Simulation summary

[HSE] cubic ordered W0.75Mo0.25 [Fm-3m, No. 225]: Fermi-surface average of vF = 5.612 10⁵ m/s
[HSE] monoclinic VTa2Nb2 [C2/m, No. 12]: atomic volume = 17.1 A^3/atom